According to r²SCAN with HSE06 band edges, V on Be's site in zinc-blende BeS (F-43m) has a no. of unpaired e⁻ (charge +1) of 2, a no. of unpaired e⁻ (charge 0) of 3 and a no. of unpaired e⁻ (charge -1) of 4. According to hybrid DFT (HSE06), vacancy-assisted diffusion of substitutional Sb on Si sites in silicon (Si) (Fd-3m) (diamond-cubic, charge state -1) has a 3D migration barrier of 1.09 eV. At the DFT (r2SCAN) level, the (101) surface of LaRu2As2 (I4/mmm) (ending in As over Ru) shows an electron work function of 4.5 eV. At the r²SCAN with HSE06 band edges level, a Ba dopant on a Cs site (Ba(Cs)) in Cs3B6H12Se4Br (P63mc) (in equilibrium with the phases into which the crystal would decompose) shows a formation energy (charge +1, Fermi level at VBM) of -0.73 eV, a formation energy (charge 0, Fermi level at VBM) of 3.72 eV and a formation energy (charge -1, Fermi level at VBM) of 7.83 eV. At the DFT (r2SCAN) level, a configurationally random alloy of LuxBi1−xVO4 (x = 0.25) (I41/amd) shows an avg. NN spacing (Lu–O) of 2.35 Å and an avg. NN spacing (Bi–O) of 2.44 Å. According to r²SCAN+rVV10, GaRh2Ba2 (R-3m) has an energy of exfoliation of 30.2 meV/Å^2, a per-atom exfoliation energy of 99 meV/atom, an exfoliation energy E_exf referenced to a more stable stacking sequence of 32.1 meV/Å^2, a density of states D(EF) of the free-standing layer of 0.63 per eV per atom and a work function W of the 2D sheet of 2.63 eV. At the DFT (r2SCAN) level, the MgAg2GeS4(120) surface (Pmn21) (AgS termination above Mg, S and S) shows a mean in-plane tensile surface stress of 0.1 N/m. According to DFT (r2SCAN), the YbNdS3(011) surface (Cmcm) (S termination above S, S and Nd2Yb2) has an electron work function of 6.3 eV. According to r²SCAN with HSE06 band edges, a N dopant on an O site (N(O)) in lithium hexatitanate (Li2Ti6O13) (C2/m) (site 4i at 0.3 0 0.57, in the growth that favours it most) (remark: further charges may be stable) has a formation energy (charge +3, Fermi level at VBM) of -2.85 eV, a formation energy (charge +2, Fermi level at VBM) of -1.02 eV, a formation energy (charge +1, Fermi level at VBM) of 0.86 eV, a formation energy (charge 0, Fermi level at VBM) of 2.74 eV and a formation energy (charge -1, Fermi level at VBM) of 4.38 eV. According to r²SCAN+rVV10 with HSE06 band edges, Al on the Se site (Al(Se)) in AlAuSe2 (Ibam) has a (−2/−3) thermodynamic transition level above the valence band edge of 1.68 eV and a (−2/−3) thermodynamic transition level below the conduction band edge of 0.36 eV. At the DFT (r2SCAN) level, the B–F complex (B(Ga)–F(N)) in wurtzite gallium nitride (P63mc) shows a binding energy of the complex (positive means attraction) for B(Ga)^{×} + F(N)^{••} → (B(Ga)–F(N))^{••} of 1.18 eV and a binding energy of the complex (positive means attraction) for B(Ga)^{×} + F(N)^{×} → (B(Ga)–F(N))^{×} of 1.08 eV. At the r²SCAN with HSE06 band edges level, interstitial H in Mg3ZnO4 (Pmmm) (in the growth that favours it most) shows a formation energy (charge +1, Fermi level at VBM) of -0.58 eV and a formation energy (charge -1, Fermi level at VBM) of 7.77 eV. At the DFT (r2SCAN) level, the ZnCdMg2S4(101) surface (I-42m) (a half-occupied layer of Mg termination above S) shows a surface energy γ̄ (mean of top and bottom surfaces) of 0.83 J/m^2, an occupied surface-state energy relative to the VBM of 0.32 eV and an average of the principal surface stresses (mean of both faces, tension positive) of 0.5 N/m. At the r²SCAN+rVV10 level, GaS (P-6m2) shows a layer thickness between outermost atomic planes of 4.58 Å, a strain ε of the layer when freed from the bulk of 0.0 %, an interlayer spacing in the crystal of 7.76 Å and a closest atomic contact between neighboring layers of 3.79 Å. At the DFT (r2SCAN) level, the (10-12) surface of GdAuSn (P63mc) (ending in Au over Sn) shows an electron work function of 3.8 eV. At the r²SCAN+rVV10 level, the (010) surface of Y5GaS9 (P-1) (ending in Y over Ga, from the bulk band edges) shows an ionization potential (IP) of 4.9 eV.